Crystal & Space group & Case & Functional & Remark & Result & experiment \\
\hline
L12 TiPt$_3$ & Pm$\bar{3}$m, #221 & - & DFT (PBEsol) & - & Fermi velocity averaged over the Fermi surface 2.796 10⁵ m/s & - \\
ordered Ga$_{0.2}$Al$_{0.8}$P & Cm, #8 & - & PBE0@PBE & - & calculated band gap 2.89 eV & - \\
Ge2 N2 O1 & Imm2, #44 & - & DFT (PBE) & - & directional harmonic mean hole mass ⟨1/m$_h$*⟩⁻¹ 1.375 m0 & - \\
Al2 O6 Sc1 Y1 & R32, #155 & - & DFT (PBE) & - & D$_{calc}$ 4.691 g/cm3; mean distance to the closest neighbouring atom 1.949 Å; a 5.237 Å; cell length c 12.69 Å; mean Sc-site bond distance (CN = 3) 2.084 Å & - \\
Ni5 S8 & C2/m, #12 & -2% biaxial strain in the (001) plane & DFT (PBE) & - & mean atomic volume 15.1 Å^3/atom & - \\
O6 Si2 Sn1 Zn1 & C2/c, #15 & +1.5% biaxial strain in the (100) plane & DFT (PBEsol) & - & calculated band gap 3.13 eV & - \\
Heusler FeCo$_2$In & Fm$\bar{3}$m, #225 & at 9 GPa & DFT (PBEsol) & - & magnetic moment per atom 1.26 μB per atom & - \\
ordered BaTiSe$_{1.5}$Te$_{1.5}$ & P$\bar{6}$m2, #187 & - & DFT (r2SCAN) & - & calculated band gap 0.00 eV & - \\
ordered In$_{1.25}$Ga$_{0.75}$O$_3$ & P1, #1 & +2% biaxial strain in the (001) plane, other dimensions held & DFT (PBE) & - & calculated band gap 0.82 eV & - \\
ordered In$_{0.5}$Ga$_{0.5}$As$_{0.75}$P$_{0.25}$ & P3m1, #156 & +3% biaxial strain in the (10-10) plane, other dimensions held & GFN1-xTB (tight binding) & - & E(ε) − E(0) 18.66 meV atom⁻¹; mean in-plane stress σ$_∥$ (positive = tensile) 3.774 GPa & - \\
ordered W$_{0.25}$Mo$_{0.75}$O$_3$ & Pm, #6 & -1.5% biaxial strain in the (001) plane, other dimensions held & rev-vdW-DF2 & - & calculated band gap 1.12 eV & - \\
GaAl3O6 & R-3 & +1% uniaxial strain along [11-20] & DFT (PBE) & - & a 4.873 Å; cell length c 26.47 Å; D$_{calc}$ 4.485 g/cm3; mean distance to the closest neighbouring atom 1.885 Å; d$_{min}$(Al–first shell) 1.875 Å; maximum first-shell bond length around aluminum 2.039 Å & - \\
O3 Sc1 Y1 & P2/m, #10 & - & DFT (LDA) & - & calculated smallest direct gap 3.876 eV & - \\
CaCu5-type LaCo5 & P6/mmm & - & DFT (PBEsol) & - & a 4.927 Å; cell length c 3.925 Å; D$_{calc}$ 8.726 g/cm3; mean distance to the closest neighbouring atom 2.494 Å; d$_{min}$(Co–first shell) 2.424 Å; maximum first-shell bond length around cobalt 2.463 Å & a = 5.105, c = 3.966 Å, density 8 g/cm³ (CaCu5 type) \\
FeSi-type OsSi & - & +2% biaxial strain in the (111) plane, other dimensions held & DFT (PBEsol) & - & minimum optical phonon frequency ω$_{min}$ at the Γ point (imaginary modes negative) 123.1 1/cm & - \\
CoAgAl2 & P4/mmm & spins ferromagnetic & DFT (PBEsol) & - & density of states N(E) averaged over approximately E$_F$ ± 0.4 eV 0.378 states/eV per atom; spin polarization near the Fermi level 3.09 %; highest spin moment of any atom 0.533 μ_B & - \\
Ge3Si3N8 & Pm & - & DFT (PBEsol) & doubtful: it includes the strain energy of another functional's geometry & ΔE$_f$ -0.71 eV per atom & - \\
Sn2S2SeTe & - & sheet & DFT (PBE) & doubtful: the cells may differ in a second way, such as a distortion that only some of them made, so their differences needn't come from the stated change & mean distance to the closest neighbouring atom 2.695 Å; vertical height h between the lowest and highest atoms 3.353 Å; a 3.811 Å; b 6.707 Å; mean Sn-site bond distance (CN = 6) 2.736 Å & - \\
Ru2Cu & Fm-3m & - & DFT (PBEsol) & - & mean atomic volume 14.5 Å^3/atom & - \\
ordered WS$_{0.5}$Se$_{0.5}$Te & P3m1, #156 & -1.5% biaxial strain in the (0001) plane & GLLB-SC & - & directional harmonic mean hole mass ⟨1/m$_h$*⟩⁻¹ 1.017 m0 & - \\
Ge2 N4 Sn1 & Imma, #74 & - & PET-OMAD-S (machine-learned potential) & - & elastic Debye temperature θ$_D$ 603.1 K & - \\
As1 Bi1 N2 Sr6 & Fm$\bar{3}$m, #225 & on the lattice of Sr6N2BiSb & DFT (PBE) & - & G$_{VRH}$ 35.69 GPa; Young's modulus E in the Hill approximation 82.85 GPa; elastic modulus C$_{11}$ 90.84 GPa; elastic modulus C$_{12}$ 15.65 GPa; elastic modulus C$_{44}$ 34.47 GPa & - \\
In4AlAs5 & Cm & -1.5% uniaxial strain along [010] & DFT (PBEsol) & - & mean atomic volume 26.9 Å^3/atom & - \\
cubic BaMoO$_3$ & - & +3% biaxial strain in the (110) plane & AM05 & - & calculated band gap 0.00 eV & - \\